Q: What does r2SCAN+rVV10//rev-vdW-DF2 give for the reaction Ru(PhEt)(chd)* → Ru(chd)* + PhEt* on Ru(0001) (PhEt: ethylbenzene, chd: 1,3-cyclohexadiene) (remark: this method puts whole depositions too far uphill)?
A: The ΔE_rxn (species adsorbed separately) is -2.62 eV.

Task: estimate the optB88-vdW//rev-vdW-DF2 result for the reaction cyclo[CCHCH(O)CHCH]* → cyclo[CCCH(O)CHCH]* + H* on Mo(321) (remark: not checked against measurements).
Answer: ΔE_rxn (species adsorbed separately) -0.78 eV